Relaxed structures from a DFT study of these cases:
- an O vacancy with added H near the interface of monoclinic HfO2(001) on amorphous SiO2
- an O vacancy near the interface of monoclinic HfO2(001) on amorphous SiO2

They can include metastable forms and reference structures, such as a clean host or a free molecule. Learned potentials proposed many of the starting structures, and made any amorphous part.

A periodic cell (HHf50O177Si39, charge +2, net moment 1 μB), relaxed in r2SCAN:
267
Lattice="11.4649 0 0 0.1224 11.5557 0 0 0 26.6217" pbc="T T T"
O 0.538 4.09 0.041
O 10.491 1.848 0.091
O 2.891 8.654 0.082
O 7.943 8.858 0.113
O 3.452 11.33 0.106
O 1.193 6.742 0.212
O 6.123 4.171 0.295
O 2.778 2.303 0.506
O 9.649 5.301 0.546
O 0.596 9.316 0.505
O 7.458 0.276 0.599
Hf 5.69 11.414 0.638
O 5.482 7.021 0.739
Hf 3.57 6.791 0.907
Hf 10.001 9.028 0.958
Hf 0.779 2.246 1.203
Hf 7.739 4.514 1.217
Hf 9.127 0.804 1.378
Hf 4.702 3.199 1.363
Hf 2.406 10.103 1.543
Hf 0.133 5.594 1.565
Hf 6.821 8.023 1.668
O 1.19 0.324 1.782
O 8.296 2.709 1.801
O 3.596 4.92 1.752
O 5.837 9.757 1.892
O 10.636 7.371 2.01
O 5.459 1.464 2.363
O 10.125 10.709 2.4
O 0.904 3.786 2.535
O 7.743 6.184 2.462
O 3.283 8.362 2.568
O 10.809 1.763 2.736
O 8.611 8.688 2.729
O 6.287 4.044 2.816
O 1.647 6.283 2.847
O 3.826 10.968 2.83
O 3.52 2.861 3.22
O 10.322 5.13 3.239
O 8.126 0.569 3.268
O 1.229 9.742 3.27
O 5.878 7.6 3.489
Hf 0.208 0.012 3.636
Hf 7.133 2.305 3.653
Hf 2.611 4.634 3.678
Hf 9.497 6.982 3.693
Hf 4.829 9.365 3.751
Hf 3.967 1.076 4.016
Hf 10.849 3.367 4.132
Hf 6.314 5.71 4.147
Hf 1.765 7.948 4.112
Hf 8.664 10.324 4.075
O 1.927 0.796 4.425
O 8.844 3.039 4.514
O 4.314 5.406 4.478
O 6.649 10.049 4.473
O 11.221 7.573 4.581
O 5.857 1.336 5.037
O 1.291 3.65 5.099
O 8.216 5.936 5.122
O 10.536 10.56 5.053
O 3.631 8.268 5.165
O 11.133 1.477 5.344
O 6.589 3.812 5.382
O 2.052 6.092 5.433
O 8.943 8.396 5.391
O 4.383 10.731 5.417
O 3.581 2.086 5.894
O 1.357 9 5.934
O 8.272 11.338 5.919
O 10.485 4.393 5.966
O 5.952 6.633 6.041
Hf 1.581 1.757 6.266
Hf 8.475 4.062 6.327
Hf 10.847 8.636 6.333
Hf 6.295 10.979 6.298
Hf 3.921 6.379 6.351
Hf 9.902 0.423 6.691
Hf 5.306 2.789 6.673
Hf 3.089 9.668 6.749
Hf 0.757 5.078 6.768
Hf 7.709 7.338 6.759
O 6.736 9.139 7.12
O 2.146 11.472 7.07
O 8.955 2.237 7.156
O 4.364 4.578 7.156
O 11.287 6.873 7.254
O 6.179 1.091 7.664
O 1.633 3.38 7.714
O 10.852 10.292 7.66
O 8.571 5.657 7.785
O 3.985 7.965 7.772
O 0.081 1.301 7.956
O 7.003 3.637 7.995
O 2.413 5.949 8.068
O 9.316 8.202 8.084
O 4.792 10.514 8.078
O 8.753 0.049 8.527
O 4.229 2.481 8.498
O 1.979 9.311 8.53
O 11.127 4.718 8.634
O 6.638 7.005 8.669
Hf 7.891 1.863 8.876
Hf 5.668 8.756 8.889
Hf 1.064 11.131 8.873
Hf 3.297 4.263 8.969
Hf 10.219 6.513 9.065
Hf 4.639 0.712 9.24
Hf 0.158 2.907 9.358
Hf 7.087 5.186 9.42
Hf 9.358 9.838 9.362
Hf 2.463 7.582 9.456
O 2.707 0.244 9.681
O 9.624 2.42 9.869
O 5.091 4.894 9.895
O 0.499 7.127 9.949
O 7.286 9.524 9.856
O 11.216 10.139 10.2
O 6.506 0.739 10.298
O 2.012 3.212 10.301
O 8.929 5.38 10.448
O 4.424 7.913 10.41
O 0.466 0.997 10.548
O 7.311 3.242 10.521
O 2.857 5.654 10.663
O 9.636 7.901 10.809
O 4.301 1.706 11.036
O 2.083 8.84 11.158
O 8.968 10.952 11.166
O 11.239 3.868 11.258
Hf 2.315 1.21 11.535
Hf 9.223 3.578 11.578
O 6.704 6.144 11.554
Hf 7.082 10.568 11.599
Hf 4.717 5.86 11.691
Hf 6.114 2.207 11.814
Hf 0.109 8.228 11.763
Hf 10.775 11.537 11.847
Hf 3.834 9.395 11.926
Hf 1.549 4.592 12.031
Hf 8.507 6.864 12.348
O 3.124 11.149 12.3
O 5.013 3.86 12.537
O 7.537 8.771 12.538
O 1.471 6.849 12.601
O 10.994 9.831 12.715
O 9.653 1.663 12.805
O 2.533 2.888 12.836
O 7.224 0.703 12.885
O 7.624 3.094 13.042
O 4.014 7.674 13.034
O 5.506 10.5 13.033
O 0.752 0.617 13.119
O 9.353 4.957 13.077
O 10.521 7.039 13.216
O 3.282 5.357 13.311
H 7.209 8.746 13.449
O 4.763 1.575 13.581
Si 3.97 3.09 13.573
Si 2.712 6.849 13.638
Si 8.266 1.736 13.671
O 0.475 4.722 13.663
Si 10.61 5.542 13.976
Si 5.042 0.033 14.225
O 1.624 9.787 14.249
O 8.072 6.963 14.323
Si 0.878 11.267 14.461
O 3.965 10.948 15.047
O 10.829 11.037 15.042
O 3.834 3.447 15.09
O 2.303 7.381 15.104
O 6.164 0.239 15.35
O 8.21 1.688 15.282
O 8.978 9.124 15.49
O 10.394 5.33 15.556
Si 1.618 8.788 15.556
O 1.594 0.409 15.673
Si 8.267 7.665 15.762
O 11.529 8.65 15.948
Si 10.359 9.791 15.994
Si 6.888 1.378 16.241
Si 2.955 11.11 16.299
O 5.987 2.726 16.402
O 6.801 7.859 16.385
Si 4.596 3.574 16.504
O 4.778 5.16 16.722
O 2.456 9.602 16.689
O 9.091 6.921 16.958
Si 10.29 5.843 17.097
O 3.499 0.344 17.519
O 0.214 6.539 17.537
O 10.208 10.343 17.48
O 3.55 2.99 17.569
O 4.608 7.702 17.63
O 7.195 0.772 17.698
Si 6.115 8.309 17.771
O 6.341 9.898 17.84
Si 4.243 6.139 17.911
O 2.668 5.98 18.129
O 10.025 4.707 18.251
Si 3.109 1.676 18.386
O 1.53 1.637 18.676
Si 7.037 11.068 18.72
Si 1.246 6.363 18.771
Si 10.071 10.582 19.066
O 5.059 5.632 19.207
O 6.704 7.684 19.158
O 10.753 0.366 19.446
O 8.475 10.682 19.372
O 1.369 7.727 19.605
O 3.995 1.701 19.712
Si 10.746 4.381 19.709
O 0.687 5.188 19.725
Si 0.411 1.45 19.844
O 10.77 9.365 19.878
O 5.947 11.348 19.872
O 11.065 2.83 19.962
Si 6.199 6.418 20.036
O 7.448 5.458 20.329
Si 0.749 8.918 20.479
O 1.832 10.135 20.45
Si 4.84 0.759 20.708
O 9.845 4.843 20.972
O 1.206 1.006 21.206
O 5.874 1.686 21.518
O 5.493 6.808 21.453
Si 8.368 4.999 21.578
Si 2.212 11.236 21.595
O 3.82 11.532 21.584
O 5.247 4.178 21.957
O 0.555 8.478 22.032
O 7.774 3.579 22.154
Si 6.271 2.988 22.364
Si 5.05 5.684 22.533
O 8.323 6.164 22.731
O 1.716 10.604 23.028
O 3.554 5.813 23.069
Si 0.75 9.322 23.397
O 5.999 5.812 23.843
O 6.064 2.481 23.901
Si 7.391 6.577 24.007
O 10.78 9.793 23.958
O 10.134 0.694 24.317
O 1.697 4.719 24.346
O 7.123 8.145 24.265
O 11.256 2.98 24.4
Si 3.22 5.179 24.528
O 8.282 10.408 24.492
O 3.531 1.417 24.581
O 1.34 8.388 24.584
O 10.686 5.489 24.758
Si 9.812 10.761 24.79
Si 4.803 2.43 24.883
O 4.116 3.881 24.928
Si 0.33 4.363 25.048
Si 11.095 1.61 25.189
Si 7.279 9.404 25.281
O 8.119 6.006 25.354
O 1.125 1.065 25.68
O 3.469 6.23 25.679
O 5.943 10.188 25.705
Si 9.673 6.204 25.784
Si 2.76 1.091 25.971
O 10.133 7.714 26.014
Si 1.39 8.221 26.18
O 5.211 1.831 26.362
O 9.976 10.773 26.416

A periodic cell (HHf50O177Si39, charge +1), relaxed in r2SCAN:
267
Lattice="11.4649 0 0 0.1224 11.5557 0 0 0 26.6217" pbc="T T T"
O 10.491 1.844 0.101
O 0.536 4.088 0.05
O 2.885 8.651 0.088
O 7.94 8.848 0.118
O 3.452 11.328 0.102
O 1.181 6.739 0.211
O 6.137 4.171 0.304
O 2.779 2.303 0.512
O 9.645 5.301 0.542
O 0.591 9.315 0.511
O 7.455 0.269 0.608
O 5.469 7.022 0.749
Hf 5.685 11.412 0.667
Hf 3.558 6.788 0.933
Hf 9.998 9.023 0.973
Hf 0.779 2.242 1.217
Hf 7.748 4.505 1.237
Hf 9.123 0.797 1.393
Hf 4.714 3.198 1.379
Hf 2.406 10.102 1.55
Hf 0.131 5.591 1.58
Hf 6.821 8.008 1.68
O 1.19 0.321 1.781
O 8.302 2.7 1.809
O 3.604 4.913 1.756
O 5.849 9.748 1.899
O 10.632 7.364 2.013
O 5.464 1.456 2.365
O 10.126 10.701 2.402
O 0.907 3.782 2.544
O 7.744 6.177 2.47
O 3.286 8.36 2.57
O 10.81 1.757 2.742
O 8.612 8.679 2.734
O 6.291 4.035 2.826
O 1.661 6.279 2.837
O 3.84 10.967 2.81
O 3.532 2.859 3.23
O 10.322 5.125 3.241
O 8.129 0.564 3.277
O 1.235 9.739 3.271
O 5.88 7.59 3.497
Hf 0.21 0.008 3.648
Hf 7.137 2.302 3.677
Hf 2.616 4.629 3.694
Hf 9.492 6.978 3.712
Hf 4.832 9.36 3.756
Hf 3.971 1.067 4.027
Hf 10.853 3.363 4.148
Hf 1.767 7.942 4.123
Hf 8.664 10.315 4.091
Hf 6.316 5.702 4.17
O 1.931 0.791 4.42
O 8.848 3.041 4.516
O 4.318 5.401 4.484
O 6.653 10.033 4.477
O 11.222 7.565 4.579
O 5.859 1.329 5.039
O 1.3 3.644 5.104
O 8.216 5.936 5.131
O 10.541 10.558 5.052
O 3.638 8.258 5.165
O 11.141 1.475 5.343
O 6.594 3.799 5.391
O 2.057 6.086 5.428
O 8.945 8.395 5.396
O 4.381 10.727 5.391
O 3.586 2.065 5.904
O 1.358 8.99 5.924
O 8.274 11.329 5.921
O 10.49 4.39 5.969
O 5.952 6.619 6.059
Hf 1.586 1.743 6.279
Hf 8.475 4.066 6.342
Hf 10.848 8.627 6.344
Hf 6.29 10.962 6.31
Hf 3.923 6.369 6.375
Hf 9.902 0.423 6.7
Hf 5.311 2.764 6.701
Hf 3.098 9.655 6.749
Hf 0.769 5.068 6.779
Hf 7.693 7.357 6.799
O 8.965 2.242 7.149
O 6.739 9.149 7.143
O 2.143 11.458 7.06
O 4.365 4.551 7.15
O 11.307 6.862 7.25
O 6.197 1.064 7.668
O 1.642 3.361 7.717
O 10.863 10.289 7.655
O 8.572 5.657 7.792
O 3.989 7.963 7.776
O 0.088 1.293 7.955
O 7.008 3.634 7.999
O 4.78 10.511 8.018
O 2.428 5.924 8.054
O 9.345 8.195 8.071
O 8.78 0.065 8.518
O 4.258 2.447 8.528
O 1.974 9.297 8.507
O 11.139 4.709 8.635
O 6.656 7.029 8.701
Hf 7.898 1.872 8.885
Hf 1.074 11.116 8.875
Hf 3.313 4.225 8.974
Hf 5.648 8.805 8.976
Hf 10.231 6.512 9.068
Hf 4.667 0.632 9.273
Hf 0.164 2.894 9.365
Hf 7.09 5.207 9.431
Hf 2.476 7.566 9.448
Hf 9.369 9.844 9.359
O 2.701 0.242 9.678
O 7.365 9.494 9.813
O 9.631 2.429 9.872
O 5.096 4.886 9.879
O 0.509 7.116 9.943
O 11.241 10.114 10.209
O 6.554 0.786 10.277
O 2.018 3.182 10.305
O 4.42 7.773 10.39
O 0.457 0.984 10.545
O 7.331 3.267 10.529
O 8.949 5.393 10.455
O 2.836 5.613 10.647
O 9.656 7.906 10.796
O 4.312 1.668 11.059
O 2.122 8.851 11.107
O 8.958 10.963 11.133
O 11.25 3.861 11.266
Hf 2.314 1.197 11.536
O 6.715 6.132 11.539
Hf 7.016 10.559 11.538
Hf 9.229 3.584 11.586
Hf 4.71 5.907 11.652
Hf 0.139 8.262 11.733
Hf 6.118 2.223 11.803
Hf 10.75 11.531 11.835
Hf 3.908 9.444 11.854
Hf 1.564 4.586 12.029
Hf 8.519 6.88 12.32
O 3.102 11.137 12.316
O 5.011 3.858 12.525
O 7.516 8.768 12.494
O 1.483 6.89 12.585
O 10.985 9.836 12.721
O 9.642 1.657 12.802
O 2.536 2.886 12.842
O 7.201 0.7 12.87
O 7.625 3.096 13.049
O 4.048 7.703 12.991
O 0.728 0.638 13.121
O 9.361 4.968 13.077
O 5.499 10.49 13.05
O 10.525 7.058 13.197
O 3.293 5.394 13.283
H 7.177 8.749 13.4
O 4.765 1.576 13.602
Si 3.982 3.087 13.561
Si 2.741 6.895 13.598
Si 8.249 1.722 13.655
O 0.492 4.755 13.661
Si 10.62 5.568 13.958
Si 5.039 0.029 14.226
O 8.067 6.977 14.306
O 1.608 9.818 14.253
Si 0.861 11.291 14.459
O 3.847 3.484 15.073
O 2.331 7.416 15.075
O 3.957 10.963 15.061
O 10.819 11.048 15.058
O 8.201 1.678 15.273
O 6.157 0.226 15.361
O 10.404 5.354 15.543
Si 1.614 8.802 15.535
O 8.968 9.131 15.497
O 1.58 0.431 15.676
Si 8.253 7.671 15.744
O 11.523 8.64 15.926
Si 10.358 9.785 15.986
Si 6.884 1.373 16.232
Si 2.935 11.12 16.296
O 5.983 2.722 16.403
O 6.789 7.864 16.379
Si 4.596 3.578 16.491
O 4.786 5.159 16.742
O 2.431 9.614 16.689
O 9.066 6.918 16.949
Si 10.276 5.854 17.081
O 3.475 0.34 17.532
O 3.539 2.989 17.546
O 10.217 10.315 17.486
O 0.186 6.563 17.55
O 4.595 7.706 17.628
O 7.197 0.775 17.695
Si 6.105 8.311 17.764
O 6.333 9.899 17.846
Si 4.225 6.145 17.909
O 2.646 5.989 18.11
O 10.017 4.706 18.231
Si 3.099 1.684 18.376
O 1.52 1.662 18.678
Si 7.034 11.073 18.714
Si 1.23 6.369 18.766
Si 10.069 10.576 19.063
O 5.015 5.65 19.228
O 6.686 7.683 19.155
O 10.749 0.365 19.434
O 8.472 10.683 19.368
O 1.362 7.723 19.617
O 3.989 1.717 19.703
Si 10.73 4.383 19.692
O 0.675 5.184 19.714
Si 0.398 1.457 19.837
O 10.762 9.369 19.895
O 5.946 11.363 19.869
O 11.041 2.831 19.959
Si 6.173 6.425 20.039
O 7.418 5.455 20.321
Si 0.744 8.919 20.486
O 1.827 10.135 20.451
Si 4.832 0.773 20.698
O 9.824 4.853 20.949
O 1.192 1.008 21.2
O 5.861 1.701 21.515
O 5.484 6.818 21.464
Si 8.351 5.008 21.565
Si 2.203 11.243 21.59
O 3.81 11.544 21.572
O 5.235 4.188 21.967
O 0.557 8.479 22.04
O 7.764 3.589 22.151
Si 6.26 2.997 22.369
Si 5.044 5.694 22.546
O 8.311 6.18 22.711
O 1.712 10.611 23.025
O 3.55 5.825 23.087
Si 0.748 9.328 23.404
O 6.002 5.82 23.847
O 6.062 2.481 23.903
Si 7.393 6.591 24.001
O 10.775 9.8 23.954
O 10.131 0.696 24.327
O 7.117 8.155 24.265
O 11.247 2.982 24.412
O 1.703 4.7 24.355
Si 3.22 5.181 24.545
O 8.278 10.409 24.5
O 3.531 1.426 24.587
O 1.338 8.398 24.59
O 10.698 5.495 24.761
Si 9.809 10.761 24.8
Si 4.806 2.433 24.895
O 4.13 3.889 24.931
Si 0.332 4.361 25.06
Si 11.093 1.609 25.201
O 8.131 6.014 25.334
Si 7.274 9.408 25.294
O 1.125 1.064 25.677
O 3.459 6.23 25.696
O 5.94 10.192 25.718
Si 9.679 6.21 25.785
Si 2.76 1.093 25.977
O 10.135 7.72 26.013
Si 1.384 8.22 26.189
O 5.215 1.833 26.369
O 9.975 10.768 26.422

A periodic cell (HHf50O177Si39, charge +1), relaxed in r2SCAN:
267
Lattice="11.4649 0 0 0.1224 11.5557 0 0 0 26.6217" pbc="T T T"
O 10.5 1.834 0.103
O 0.54 4.079 0.051
O 2.892 8.642 0.092
O 7.943 8.841 0.115
O 3.458 11.32 0.1
O 1.184 6.732 0.206
O 6.146 4.16 0.303
O 2.786 2.294 0.513
O 9.651 5.295 0.537
O 0.598 9.309 0.512
O 7.462 0.254 0.619
Hf 5.69 11.403 0.673
O 5.47 7.007 0.759
Hf 3.558 6.777 0.94
Hf 10.004 9.016 0.971
Hf 0.788 2.233 1.218
Hf 7.758 4.495 1.234
Hf 9.132 0.788 1.396
Hf 4.724 3.188 1.381
Hf 0.139 5.583 1.578
Hf 2.415 10.094 1.55
Hf 6.828 7.995 1.677
O 1.201 0.314 1.784
O 8.311 2.69 1.808
O 3.611 4.898 1.756
O 5.851 9.731 1.893
O 10.64 7.356 2.008
O 5.475 1.447 2.368
O 10.137 10.692 2.402
O 0.917 3.773 2.544
O 7.753 6.167 2.465
O 3.296 8.352 2.571
O 10.821 1.747 2.744
O 8.62 8.671 2.726
O 6.299 4.024 2.824
O 1.676 6.272 2.829
O 3.852 10.961 2.806
O 3.54 2.847 3.234
O 10.334 5.116 3.239
O 8.146 0.558 3.283
O 1.246 9.731 3.271
O 5.896 7.583 3.503
Hf 0.22 -0.001 3.651
Hf 7.146 2.292 3.677
Hf 2.623 4.618 3.693
Hf 9.501 6.969 3.706
Hf 4.842 9.349 3.754
Hf 3.98 1.055 4.031
Hf 10.863 3.353 4.149
Hf 1.778 7.933 4.122
Hf 8.676 10.304 4.089
Hf 6.324 5.689 4.167
O 1.943 0.774 4.429
O 8.858 3.034 4.511
O 4.326 5.389 4.48
O 6.661 10.039 4.46
O 11.233 7.556 4.573
O 5.869 1.317 5.039
O 1.312 3.632 5.106
O 8.225 5.925 5.121
O 10.552 10.549 5.053
O 3.65 8.243 5.164
O 11.154 1.467 5.348
O 6.601 3.781 5.39
O 2.065 6.076 5.423
O 8.954 8.385 5.379
O 4.388 10.715 5.388
O 3.598 2.051 5.912
O 1.37 8.986 5.922
O 8.286 11.307 5.928
O 10.5 4.379 5.968
O 5.961 6.586 6.062
Hf 1.598 1.734 6.285
Hf 8.484 4.052 6.341
Hf 10.857 8.619 6.337
Hf 6.299 10.951 6.302
Hf 3.933 6.353 6.371
Hf 9.91 0.416 6.705
Hf 5.326 2.748 6.705
Hf 3.111 9.641 6.748
Hf 0.775 5.061 6.778
Hf 7.706 7.342 6.782
O 8.974 2.234 7.146
O 6.722 9.12 7.099
O 2.17 11.454 7.081
O 4.365 4.527 7.151
O 11.317 6.856 7.242
O 6.207 1.047 7.662
O 1.651 3.353 7.723
O 10.882 10.277 7.657
O 8.584 5.646 7.776
O 3.996 7.949 7.77
O 0.104 1.283 7.963
O 7.017 3.619 7.997
O 2.441 5.91 8.048
O 9.349 8.194 8.042
O 4.788 10.498 8.016
O 8.821 0.075 8.524
O 1.983 9.281 8.506
O 4.268 2.422 8.553
O 11.155 4.707 8.634
O 6.686 7.024 8.7
Hf 7.905 1.859 8.898
Hf 1.086 11.099 8.878
Hf 3.315 4.207 8.966
Hf 5.682 8.791 8.959
Hf 10.225 6.512 9.065
Hf 4.691 0.604 9.274
Hf 0.142 2.893 9.363
Hf 7.109 5.191 9.427
Hf 2.485 7.548 9.433
Hf 9.383 9.832 9.353
O 2.715 0.189 9.735
O 7.369 9.576 9.723
O 9.633 2.432 9.875
O 5.098 4.876 9.857
O 0.53 7.102 9.926
O 11.269 10.104 10.218
O 6.551 0.798 10.264
O 2.025 3.123 10.315
O 8.965 5.366 10.412
O 4.443 7.748 10.373
O 7.323 3.262 10.537
O 0.453 0.98 10.556
O 2.836 5.578 10.645
O 9.682 7.918 10.734
O 4.29 1.567 11.104
O 2.175 8.83 11.112
O 8.98 10.95 11.137
O 11.258 3.851 11.272
Hf 2.283 1.265 11.495
O 6.718 6.087 11.533
Hf 9.21 3.617 11.596
Hf 4.73 5.85 11.643
Hf 7.061 10.436 11.605
Hf 0.117 8.249 11.699
Hf 6.128 2.169 11.8
Hf 4.006 9.337 11.792
Hf 10.746 11.518 11.847
Hf 1.542 4.6 12.046
Hf 8.417 7.013 12.376
O 7.49 8.731 12.376
O 2.954 11.038 12.351
O 5 3.845 12.489
O 1.484 6.888 12.562
O 11.032 9.83 12.729
O 9.635 1.626 12.817
O 2.535 2.892 12.849
O 7.191 0.648 12.89
O 7.604 3.052 13.045
O 4.082 7.66 12.955
O 5.386 10.529 13.019
O 9.357 4.924 13.101
H 2.401 10.679 13.082
O 0.718 0.711 13.176
O 10.496 7.063 13.151
O 3.285 5.386 13.303
O 4.787 1.608 13.603
Si 3.987 3.106 13.559
Si 2.743 6.899 13.571
Si 8.239 1.684 13.657
O 0.484 4.796 13.671
Si 10.585 5.588 13.949
Si 5.024 0.059 14.222
O 1.572 9.996 14.292
O 8.104 6.933 14.357
Si 0.762 11.447 14.563
O 2.34 7.535 15.006
O 3.855 11.13 15.026
O 3.849 3.491 15.074
O 10.724 11.122 15.083
O 8.176 1.653 15.276
O 6.121 0.201 15.383
O 10.407 5.408 15.547
Si 1.611 8.891 15.517
O 8.941 9.157 15.513
O 1.485 0.522 15.803
Si 8.234 7.693 15.758
O 11.522 8.714 15.887
Si 10.318 9.819 16
Si 6.863 1.357 16.237
Si 2.897 11.209 16.321
O 5.967 2.712 16.41
O 6.769 7.863 16.392
Si 4.596 3.591 16.495
O 4.788 5.173 16.739
O 2.438 9.678 16.677
O 9.065 6.967 16.975
Si 10.273 5.9 17.082
O 10.222 10.327 17.508
O 3.481 0.384 17.555
O 3.533 3.025 17.559
O 0.183 6.616 17.55
O 4.582 7.718 17.644
O 7.187 0.772 17.703
Si 6.096 8.314 17.778
Si 4.219 6.153 17.911
O 6.332 9.9 17.866
O 2.638 6.001 18.096
O 10.025 4.742 18.227
Si 3.107 1.727 18.406
O 1.531 1.689 18.711
Si 7.029 11.077 18.73
Si 1.23 6.402 18.76
Si 10.068 10.597 19.084
O 5.003 5.649 19.231
O 6.676 7.681 19.167
O 10.748 0.39 19.446
O 8.471 10.699 19.386
O 1.38 7.757 19.609
O 4.01 1.758 19.723
Si 10.731 4.415 19.688
O 0.673 5.221 19.712
Si 0.395 1.483 19.857
O 10.768 9.392 19.915
O 5.936 11.371 19.878
O 11.043 2.862 19.959
Si 6.164 6.421 20.045
O 7.407 5.448 20.324
Si 0.755 8.94 20.491
O 1.829 10.166 20.457
Si 4.838 0.792 20.713
O 9.823 4.878 20.946
O 1.181 1.032 21.223
O 5.883 1.699 21.53
O 5.477 6.812 21.47
O 3.683 0.018 21.582
Si 8.351 5.017 21.566
Si 2.199 11.267 21.604
O 5.243 4.182 21.976
O 0.58 8.486 22.041
O 7.776 3.596 22.161
Si 6.276 2.999 22.382
Si 5.045 5.688 22.554
O 8.309 6.192 22.707
O 1.714 10.624 23.035
O 3.551 5.815 23.094
Si 0.757 9.332 23.408
O 6.077 2.483 23.915
O 6.005 5.817 23.852
Si 7.394 6.593 24.002
O 10.779 9.793 23.953
O 10.138 0.688 24.326
O 7.113 8.156 24.265
O 11.25 2.974 24.413
O 1.708 4.688 24.359
O 8.284 10.405 24.499
O 3.543 1.42 24.588
Si 3.224 5.171 24.553
O 1.35 8.401 24.591
O 10.704 5.489 24.759
Si 9.814 10.754 24.799
Si 4.817 2.427 24.902
O 4.137 3.881 24.938
Si 0.335 4.353 25.061
Si 11.1 1.601 25.201
O 8.138 6.014 25.33
Si 7.277 9.407 25.295
O 1.134 1.058 25.675
O 3.463 6.222 25.701
O 5.944 10.193 25.718
Si 9.686 6.205 25.782
Si 2.768 1.086 25.977
O 10.142 7.716 26.009
Si 1.392 8.215 26.19
O 5.223 1.824 26.375
O 9.981 10.761 26.421
